Calculated properties

crystal	space group	case	theory	remark	¹⁸³W isotropic hyperfine coupling constant [MHz]
ordered Hf0.5Zr0.5O2	Pc	F_O–W_Hf, polar orthorhombic phase, Hf and Zr in alternate (001) planes, charge 0, spin 3/2, on the O site with 2 Hf and 1 Zr at a mean 2.11 Å, about C1 symmetry, nucleus: W with 5 O at 2.04 to 2.16 Å and 1 F at 2.20 Å, part of the defect and with the most spin	DFT-HSE06	transition-metal guests' couplings missed their lab check; much of the isotropic part may be the PAW potential's error; the PAW potential made test molecules' isotropic parts too large; the orbital term is left out, and may be large; the isotropic part lacks core polarization; in a test radical the isotropic part was over 25% off the all-electron value	-142